First-principles data

[RPBE on r2SCAN geometries] RhSi (Pnma), dissolved Ag, rich limits set by the pure elements or spontaneous vacancies, ignoring other compounds (remark: the same calculation in r2SCAN missed its lab check; this route is in doubt): Rh-rich equilibrium activation enthalpy of diffusion via V_Rh, with its most stable site as the zero of energy = 5.74 eV, equilibrium activation energy for diffusion by the Rh vacancy mechanism, relative to its most stable site (Si-rich limit) = 3.63 eV